Calculated properties

TASK predicts that V_O near the a-Al2O3/bixbyite-In2O3(001) interface (2.4 Å into the bixbyite In2O3 from interface 1) (remark: one site in one model; a metastable level in HSE06; the same calculation in HSE06 missed its lab check) has a +2/+1 thermodynamic transition level with respect to the VBM of bixbyite In2O3 of 2.44 eV and a +1/0 thermodynamic transition level with respect to the VBM of bixbyite In2O3 of 1.70 eV.